Simulation summary

Y3Ir (Pnma), (010) surface, 4.6 Å film | r²SCAN | work function: 2.7 eV
MgNi2In, (10-10) film, about 11 Å thick (on the ordered crystal's own axes) | r²SCAN | work function: 4.5 eV
Pt3Ga (I4/mcm), (101) facet, 11.2 Å film | HSE | work function: 5.1 eV
Ti2WRh, film, in (110) orientation,, about 9 Å thick | HSE | work function: 4.5 eV